Compound; Symmetry; Functional; Result
AcInLaN₃; P2₁/m; DFT (r2SCAN); "modulus of the indium nuclear quadrupole coupling e²Qq/h 178 MHz; highest ν_NQR(In) 28.9 MHz; main component Vzz of the EFG tensor at Ac 9.34 ×10²¹ V/m²; ηQ(Ac) 0.69"
NpO₅RbTi; C2/c; DFT (r2SCAN); "conduction-band effective mass at 4° from the c axis 1.5 m_e; electron effective mass along the b axis 18 m_e; CB effective mass me* at 4° from the a* direction 27 m_e"
CaMn₃O₅; P2₁/m; r2SCAN+U shifted to the HSE06 gap; "calculated absorption onset relative to the band gap 0.01 eV; direct absorption onset at α = 10 μm⁻¹ 0.66 eV; α_dir(589 nm) 15 per μm; theoretical maximum power conversion efficiency of a 0.5 μm thick solar cell from direct absorption 20.2 %"
CoSc₃Si₃; C2/m; DFT (r2SCAN); "shortest Co–Si bond length 2.26 Å; Si–Si nearest-neighbor distance 2.44 Å; shortest Sc–Si bond length 2.71 Å"
AuBaTe₂; I4̄2d; r2SCAN+rVV10; "reflectance (λ = 450 nm) 29 %; reflectance (λ = 550 nm) 31 %; reflectance (λ = 633 nm) 28 %; reflectance (λ = 650 nm) 29 %"
CaCrIrO6; P-31c; r2SCAN shifted to the HSE06 gap; "calculated absorption onset relative to the band gap 0.00 eV; direct absorption onset at α = 10 μm⁻¹ 1.32 eV; α_dir(589 nm) 37 per μm; theoretical maximum power conversion efficiency of a 0.5 μm thick solar cell from direct absorption 33.4 %"
InO₉Sr₃Ti₂; P3̄m1; DFT (r2SCAN); "volume-normalized absorption cross section of a small nanosphere in water (400–700 nm) 0.35 μm²/μm³; volume-normalized absorption cross section of a small nanosphere in water (700–1350 nm) 3.1 μm²/μm³"
CuC₂NH₂Br; P1̄; hybrid DFT (HSE06); calculated energy gap 2.08 eV
Mg6Rh5Au; Cmmm; DFT (r2SCAN); "width of the energy range where the principal components of Re ε differ in sign 0.00 eV; mean imaginary part of the interband dielectric function from 800 to 2500 nm 27"
Mn₂S₄Sr; Fdd2; DFT (r2SCAN); "K/G 2.41; longitudinal elastic wave velocity (vl) 4.70 km s⁻¹; shear wave velocity 2.43 km s⁻¹; Debye sound velocity vD 2.72 km s⁻¹; Debye temperature θD 289 K; minimum lattice contribution to the thermal conductivity 0.68 W/(m K)"
LaYAl2; Imm2; DFT (r2SCAN); V/N 25.7 Å³/atom
NiScAlO4; Imma; r2SCAN+U; "modulus of the scandium nuclear quadrupole coupling e²Qq/h 8.41 MHz; highest ν_NQR(Sc) 1.68 MHz; main component Vzz of the EFG tensor at Al -0.57 ×10²¹ V/m²; ηQ(Al) 0.02; modulus of the aluminum nuclear quadrupole coupling e²Qq/h 2.01 MHz; highest ν_NQR(Al) 0.602 MHz"
LaMg₃Sb₃; R3̄; hybrid DFT (HSE06); "calculated smallest valence-to-conduction band separation at the same k-point 1.75 eV; calculated band gap with SOC 0.97 eV; calculated minimum direct band gap with spin-orbit coupling 1.67 eV"
Ca2La2Ru; P4/mmm; DFT (r2SCAN); "Bader partial charge averaged over Ca sites 0.76 e; Bader partial charge averaged over La sites 0.47 e; Bader partial charge averaged over Ru sites -2.46 e"
aluminum orthotantalate (AlTaO₄); Cmmm; DFT (r2SCAN); bulk elastic modulus 238 GPa
GeOYb₃; Pnma; DFT (r2SCAN); formation enthalpy -1.72 eV atom⁻¹
F₂GeO₄V₂; Pnma; r2SCAN+U; "modulus of the vanadium nuclear quadrupole coupling e²Qq/h 11.2 MHz; highest ν_NQR(V) 2.36 MHz; main component Vzz of the EFG tensor at F 8.55 ×10²¹ V/m²; ηQ(F) 0.23"
HfPdZr; P4/mmm; DFT (r2SCAN); "shortest Hf–Pd bond length 2.87 Å; shortest Zr–Pd bond length 2.90 Å"
Yb2Zn17; R-3m; DFT (r2SCAN); "Yb-5d N(EF) per eV per Yb atom 0.83; Yb-4f N(EF) per eV per Yb atom 1.53; Zn-3d N(EF) per eV per Zn atom 0.007"
Br₆KPbRb₂; P2₁/c; r2SCAN+rVV10; calculated energy gap 0.29 eV
Mg₂Pd₉Rh; P4/mmm; DFT (r2SCAN); V/N 15.0 Å³/atom
MnRh₂Se₂Te₂; C2/m; DFT (r2SCAN); "main component Vzz of the EFG tensor at Mn 3.75 ×10²¹ V/m²; ηQ(Mn) 0.70; modulus of the manganese nuclear quadrupole coupling e²Qq/h 29.9 MHz; highest ν_NQR(Mn) 8.32 MHz; main component Vzz of the EFG tensor at Rh 2.69 ×10²¹ V/m²; ηQ(Rh) 0.56"
CeClF₂; Cmcm; r2SCAN+U; μ_Ce 0.95 Bohr magnetons
AlLi₅S₄; Pmmn; hybrid DFT (HSE06); calculated energy gap 4.70 eV